{"formula": "(112̄0) HgZn₂S₂Se surface", "sg": "R3m", "case": "9.8 Å thick film", "xc": "vdW-DF3-opt1", "electron affinity [eV]": 4.5}